Calculated properties

formula  symmetry  method  remark  highest phonon wavenumber at q = 0 (without LO–TO splitting) [cm-1]
RbBr3  Cmcm  r²SCAN+rVV10  without LO-TO splitting  228
Na2CuTaS4  I-42m  DFT-r2SCAN  without LO-TO splitting  428